PBEsol predicts that LaNa2SbTe4 (P2/m) has a hole effective mass m_h* harmonically averaged over directions of 0.319 m₀, an isotropic shear modulus μ (Hill approximation) of 16.11 GPa, a Young's modulus E in the Hill approximation of 40.91 GPa, a VRH Poisson's ratio of 0.269 and a polycrystalline longitudinal sound velocity of 3.117 km s⁻¹.